{"compound": "H at an interstitial site near the interface between the MoS₂ monolayer and its amorphous Al₂O₃ overlayer", "system": "within amorphous Al₂O₃, 6.5 Å off interface 1, attached to 1 O in charge state q = +1, to 2 Al in charge state q = -1", "method": "r2SCAN+rVV10", "remark": "one site in one model; shallow levels aren't counted", "charge state stable throughout the bandgap of single-layer MoS₂ [e]": 1}